First-principles data

PBEsol gives NbZr3N3 (010) (Cmcm) (9.0 Å thick film) an E_vac − E_F of 2.72 eV.
HISS gives Rh2Pt3 (I4/mmm) an average DOS within approximately ±0.2 eV of the Fermi level of 1.152 states/eV per atom.
HSEsol predicts that the point defect V_{C}^{0} (next to 2 Si) in SnSi7C2 (Cm) (supercell size: 30 atoms) has an average DOS within approximately ±0.4 eV of the Fermi level of 0.171 states/eV per atom.
HSE06 predicts that the point defect Al_{Y}^{0} in AlScYMg (F-43m) (supercell size: 32 atoms) has an average DOS within approximately ±0.4 eV of the Fermi level of 0.506 states/eV per atom.